First-principles data

Calculations on Mo(PO4)F in C2/m (at 600 K) with r2SCAN+U yield a cubic-to-harmonic force ratio in percent at classical thermal displacements of 19, a four-phonon percentage of the total scattering rate of heat-carrying phonons of 29 and an off-diagonal contribution to lattice thermal conductivity in percent of 22.
With r2SCAN+U, we obtain for Ca2MnGaO5 in Pnma, no. 62 (temperature: 600 K) a cubic-to-harmonic force ratio in percent at classical thermal displacements of 26, a four-phonon percentage of the total scattering rate of heat-carrying phonons of 11 and an off-diagonal contribution to lattice thermal conductivity in percent of 40.